Calculated properties

| formula | symmetry | theory | theoretical smallest direct gap from G0W0 with spin-orbit coupling [eV] | theoretical Eg,dir − Eg (G0W0+SOC) [eV] |
|---|---|---|---|---|
| orthorhombic ScInTe3 | #36 | G0W0@r2SCAN (with r2SCAN's spin-orbit coupling added) | 1.22 | 0.14 |